Calculated properties

formula & space group & method & result \\
\hline
Sr2PbTiO6 & P2_1/c & r²SCAN & calculated min. direct gap 2.43 eV \\
Co5Pt & R32 & r²SCAN & density 11.68 g/cm3; ΔE vs. competing phases 49 meV/atom; E_coh 4.91 eV per atom; density of states at the Fermi energy 0.68 per eV per atom \\